First-principles data

At the RS-DDH level, rhombohedral Pb3SnO6 [R-3, no. 148] shows a calculated band gap of 1.82 eV.